First-principles data

ωB97M-V/SMD//B3LYP-D4 gives the rupture of the Si–N linkage of Si(OH)2F-NHSiH3, a molecular model of silicon nitride, by F⁻ together with NH4⁺ in aqueous medium (microsolvated by 3 additional H2O, c(preassociated etchant) = 1 mol/L, associative path) (remark: this method missed its lab check; ωB97M-V's Si-N barriers are far below those from measured etch rates) a Gibbs energy of activation at 25 °C taken as the largest increase from the reactants or any preceding minimum of 26.6 kJ mol⁻¹ and a log10(k_Eyring/s⁻¹) per bond at 25 °C with 1 mol/L pre-associated etchant of 8.1.

ωB97M-V/C-PCM//B3LYP-D4 predicts that acid hydrolysis with H3O⁺ of the Si–H bond of Si(SiH3)2F–H, a Si cluster model, in water (1 M etchant, 3 more waters treated explicitly, associative channel) (remark: this method missed its lab check; probably too high, as the hydronium must stay beside the bond) has a Gibbs energy of activation at 25 °C taken as the largest increase from the reactants or any preceding minimum of 117.4 kJ mol⁻¹ and a log10 k (Eyring, per bond, k in s⁻¹, 25 °C, 1 M etchant) of -7.8.

ωB97M-V/C-PCM//B3LYP-D4 predicts that the aqueous reaction of water with the SiGe model cluster GeH2(SiH3)-OH that breaks the Ge–O bond (pure water, 3 explicit water molecules added, via the associative pathway) (remark: this method missed its lab check) has a Gibbs energy of activation at 25 °C taken as the largest increase from the reactants or any preceding minimum of 107.6 kJ mol⁻¹ and a log10 k (Eyring, per bond, k in s⁻¹, 25 °C, pure water) of -6.1.

LC-ωPBE-D3(BJ)/SMD//B3LYP-D4 predicts that cleavage of the Si-Si linkage in the Si cluster model Si(OH)3-Si(OH)3 by H2O in aqueous solution (in pure water, 3 extra waters treated explicitly, associative pathway other than the most favorable one found) (remark: this method missed its lab check) has a Gibbs energy of activation at 25 °C taken as the largest increase from the reactants or any preceding minimum of 136.6 kJ mol⁻¹.

PBE0-D3(BJ)/SMD//B3LYP-D4 predicts that the aqueous cleavage of the Si-O bond of Si(OH)2F-OSi(OH)3 (a cluster model of SiO2) by F⁻ (4 further explicit waters, etchant at 1 mol/L, associative path) (remark: this method missed its lab check) has a Gibbs energy of activation at 25 °C taken as the largest increase from the reactants or any preceding minimum of 65.7 kJ mol⁻¹ and a log10 k (Eyring, per bond, k in s⁻¹, 25 °C, 1 M etchant) of 1.3.

DLPNO-CCSD(T)/CBS//B3LYP-D4 plus ωB97M-V/SMD solvation predicts that the aqueous cleavage of the Si-Si bond of SiH2-SiH2 in the ring SiH2(SiH2)4 (a cluster model of amorphous silicon) by HF (explicit solvation by 3 extra waters, 1 molar etchant, direct channel, not via an adduct) (remark: this method missed its lab check) has a Gibbs energy of activation at 25 °C taken as the largest increase from the reactants or any preceding minimum of 120.0 kJ mol⁻¹ and a log10 k (Eyring, per bond, k in s⁻¹, 25 °C, 1 M etchant) of -8.2.

ωB97M-V/SMD//B3LYP-D4 gives the Hf-O hydrolysis step in acidic wet etching of HfO2 (modeled by the Hf(OH)3-OHf(OH)3 cluster) with aqueous H3O⁺ (6 more waters included explicitly, 1 mol dm⁻³ etchant, proceeds by hydrolysis) (remark: this method missed its lab check; the metal has fewer neighbors than in many solids, so may react far more easily than its film; the metal may hold too few waters; ωB97M-V's barriers on metals are below measured ones; forms with a further bridge, which can be much lower, were left out) a Gibbs energy of activation at 25 °C taken as the largest increase from the reactants or any preceding minimum of 62.3 kJ mol⁻¹ and a log10 k (Eyring, per bond, k in s⁻¹, 25 °C, 1 M etchant) of 1.9.

ωB97M-V/SMD//B3LYP-D4 predicts that the aqueous cleavage of the Si-C bond of SiF3-C6H5 (a cluster model of a low-k film, as made or after a plasma) by HF (3 further explicit waters, etchant at 1 mol/L, associative path) (remark: this method missed its lab check) has a Gibbs energy of activation at 25 °C taken as the largest increase from the reactants or any preceding minimum of 111.1 kJ mol⁻¹, a log10 k (Eyring, per bond, k in s⁻¹, 25 °C, 1 M etchant) of -6.7 and a log_10 of the second-order transition-state theory rate constant per bond in M⁻¹ s⁻¹ (25 °C, dilute limit) of -6.7.

LC-ωPBE-D3(BJ)/SMD//B3LYP-D4 predicts that the aqueous oxidation of the Si-Si bond of Si(OH)3-SiH2CH3 (a cluster model of carbon-doped silicon) by H2O2 (explicit solvation by 3 extra H2O, etchant conc. 1 M, nonconcerted oxidation, alternate mechanism to the lowest found) (remark: this method missed its lab check) has a Gibbs energy of activation at 25 °C taken as the largest increase from the reactants or any preceding minimum of 128.9 kJ mol⁻¹.

ωB97M-V/SMD//B3LYP-D4 predicts that the aqueous-phase H3O⁺-promoted hydrolysis of the Ge–O linkage in Ge(OH)3-OH (1 M etchant, 3 more waters treated explicitly, associative channel) (remark: this method missed its lab check; probably too high, as the hydronium must stay beside the bond) has a Gibbs energy of activation at 25 °C taken as the largest increase from the reactants or any preceding minimum of 45.9 kJ mol⁻¹, a log10 k (Eyring, per bond, k in s⁻¹, 25 °C, 1 M etchant) of 4.7 and a log_10 of the second-order transition-state theory rate constant per bond in M⁻¹ s⁻¹ (25 °C, dilute limit) of 4.7.

PBE0-D3(BJ)/SMD//B3LYP-D4 gives the wet-etch step in which aqueous F⁻ breaks the Hf-O bond of the HfO2 cluster model Hf(OH)3-OHf(OH)3 (3 added explicit waters, c(etchant) = 1 mol/L, via initial addition of the new group to the metal) (remark: this method missed its lab check; the metal has fewer neighbors than in many solids, so may react far more easily than its film; the metal may hold too few waters; ωB97M-V's barriers on metals are below measured ones; forms with a further bridge, which can be much lower, were left out) a Gibbs energy of activation at 25 °C taken as the largest increase from the reactants or any preceding minimum of 52.9 kJ mol⁻¹ and a log10 k (Eyring, per bond, k in s⁻¹, 25 °C, 1 M etchant) of 3.5.

ωB97M-V/C-PCM//B3LYP-D4 gives the Ti-O hydrolysis step in acidic wet etching of TiO2 (modeled by the TiF3-OTi(OH)3 cluster) with aqueous H3O⁺ (3 more waters included explicitly, 1 mol dm⁻³ etchant, proceeds by hydrolysis) (remark: this method missed its lab check; the metal has fewer neighbors than in many solids, so may react far more easily than its film; the metal may hold too few waters; ωB97M-V's barriers on metals are below measured ones; forms with a further bridge, which can be much lower, were left out) a Gibbs energy of activation at 25 °C taken as the largest increase from the reactants or any preceding minimum of 72.1 kJ mol⁻¹ and a log10 k (Eyring, per bond, k in s⁻¹, 25 °C, 1 M etchant) of 0.2.